DFT results

molybdenum indium carbide (Mo3InC2) (P63/mmc) was studied in r²SCAN, where its electronic density of states near the Fermi level (within about 0.4 eV) equals 0.668 states/eV per atom. cesium lead zinc sulfide (Cs2PbZn2S4) (C2/m) (-0.8% (001) biaxial strain) was studied in revPBE0, where its calculated E_g equals 3.13 eV. S (P3221) (external pressure of 0.5 GPa) was studied in GLLB-SC, where its m_h* (harmonic average over directions) equals 1.730 m₀. intermetallic Au3Mg4 (I4/mmm) (+2.4% (110) biaxial strain) was studied in GGA-PBEsol, where its electronic density of states near the Fermi level (within about 0.2 eV) equals 0.315 states/eV per atom, its E(ε) − E(0) equals 9.774 meV/atom and its mean in-plane stress (negative in compression) equals 3.387 GPa. Within r²SCAN, CdAg2SiSe4 (Pmn21) is found to have a formation enthalpy of -0.45 eV/atom. sodium scandium silver chloride (NaScAg2Cl6) (R3) (external pressure of 3 GPa) was studied in HSE, where its volumetric change equals -8.079 %. TiSi3C4 (Amm2) was studied in RPA@r2SCAN, where its formation enthalpy equals -0.16 eV/atom. zirconium titanium tantalum nitride (ZrTiTa2N4) (Pmm2) (-1% (001) biaxial strain) was studied in DFT-LDA, where its electronic density of states near the Fermi level (within about 0.2 eV) equals 0.357 states/eV per atom. AlCuSTe (I212121) was studied in PET-OMat-S (machine-learned potential), where its Hill shear modulus equals 27.54 GPa, its Hill-averaged Young's modulus equals 71.73 GPa, its Poisson's ratio (Voigt–Reuss–Hill average) equals 0.302, its longitudinal sound velocity v_l (polycrystalline) equals 4.640 km/s, its v_t (polycrystal) equals 2.471 km/s and its Θ_D (elastic) equals 288.9 K. zirconium tantalum germanide (Zr3TaGe2) (P-3m1) was studied in PET-OMat-S (machine-learned potential), where its single-crystal elastic constant C44 equals 37.65 GPa, its Poisson's ratio (Voigt–Reuss–Hill average) equals 0.363, its longitudinal sound velocity v_l (polycrystalline) equals 4.499 km/s, its v_t (polycrystal) equals 2.086 km/s and its Θ_D (elastic) equals 262.2 K. molybdenum manganese iridium germanide (MoMnIrGe) (F-43m) (-1% [001] uniaxial strain) was studied in PBEsol+DMFT, where its highest long-lived on-site d-electron moment in the paramagnetic (PM) phase equals 2.727 μB and its largest instantaneous d-shell moment m_inst equals 3.057 μB. K2HgSiSe4 (I-42m) was studied in GGA-PBEsol, where its formation enthalpy equals -0.76 eV/atom.